1. cubic CoSi₂ (Fm-3m, #225), 0.2 at.% excess Co: r²SCAN + transition-state theory with r²SCAN vibrations (remark: this method missed its lab check on diffusion in compounds; the vibrations may not be converged with the k-points; a lower path may exist) log10 D_Co (cm²/s) at 100 °C, net transport, not tracer -39.6, log10 D_Co (cm²/s) at 300 °C, net transport, not tracer -27.0, log10 D_Co (cm²/s) at 400 °C, net transport, not tracer -23.5, Arrhenius prefactor of the net-transport (non-tracer) diffusivity of Co 0.0003 cm²/s